CoSi-on-CoSi(100) thermal ALD (Co/Si-terminated starting surface, CoCl2 pulse, then SiH4 pulse, then H2 pulse), doses: 10 Pa for 2 s then 100 Pa for 10 s then 100 Pa for 10 s, with 5 s purges; a mean-field microkinetic model on optB88-vdW//rev-vdW-DF2 (worse than guessing on published processes) (remark: this model missed its lab check; growth from the precursor alone may be false; some by-products' volatility is assumed; self-limited growth, off the film's composition); net growth per cycle (GPC) of Co at 100 °C: 2.5 atoms/nm²; net growth per cycle (GPC) of Si at 100 °C: 4.9 atoms/nm²; net growth per cycle (GPC) of Co at 200 °C: 11 atoms/nm²; net growth per cycle (GPC) of Si at 200 °C: 22 atoms/nm²
thermal-mode ALD of CoSi2, step 1 Co2(CO)8, step 2 SiH2I2, on the Si-terminated CoSi2(111) growth surface, doses: 10 Pa for 2 s then 100 Pa for 10 s, with 5 s purges; a mean-field microkinetic model on r2SCAN+rVV10//rev-vdW-DF2 (worse than guessing on published processes) (remark: this model missed its lab check; growth from the precursor alone may be false; the model has no sink for the precursor's carbon, so any that stays limits growth; no growth of CoSi2, with solid C favoured; that may be false, as this functional puts deposition too far uphill; not yet steady); net growth per cycle (GPC) of Co at 300 °C: 0.049 atoms/nm²; net growth per cycle (GPC) of Si at 300 °C: 0.049 atoms/nm²